{"compound": "stack of MoS2, WS2 and WS2 (bottom to top) in AbA BcB AbA stacking", "system": "sites lettered from the bottom, anions in capitals, strained to a common lattice", "method": "r2SCAN+rVV10", "remark": "not checked against measurements", "2D electron density gained by layer 2 from layer 1 beneath it [×10¹² cm⁻²]": 0.70, "2D electron density gained by layer 3 from layer 2 beneath it [×10¹² cm⁻²]": -1.61}
{"compound": "amorphous SiO2 with 4.1 OH per nm²", "system": "tricarbonyl(trimethylenemethane)ruthenium adsorbed on a full inhibitor layer of acetic acid (bound by AcOH + OH* → C2H3O2* + H2O; 3.4 per nm²), 1.45 nm² cell", "method": "transition-state theory on optB88-vdW//r2SCAN+rVV10", "remark": "not checked against measurements; one patch of a glass that a learned potential made; the slab has a lower form; with estimated vibrations", "Arrhenius parameter E_a of molecular desorption at 250 °C [eV]": 0.68, "log10 of the molecular desorption rate constant in s⁻¹ at 150 °C": 9.4, "log10 of the molecular desorption rate constant in s⁻¹ at 250 °C": 11.0, "log10 of the molecular desorption rate constant in s⁻¹ at 350 °C": 12.0}
{"compound": "the reaction RhCl(PF3)2* → Rh(PF3)2* + Cl* on Rh(111) precovered with 3.8 NH per nm²", "system": "1.57 nm² cell", "method": "harmonic transition-state theory on optB88-vdW//rev-vdW-DF2", "remark": "the same calculation in rev-vdW-DF2 missed its lab check on clean surfaces' barriers; may be too fast, as any rise to the separated fragments isn't counted", "common logarithm of the reaction probability per surface collision from the gas phase at 300 °C, layer blocking not included": 0.0}
{"compound": "gas-phase electron-impact dissociative ionization Co(O)H + e⁻ → H⁺ + CoO + 2e⁻", "method": "ωB97M-V//ωB97X-D3(BJ)", "remark": "not checked against measurements", "thermodynamic threshold energy at 0 K [eV]": 15.87}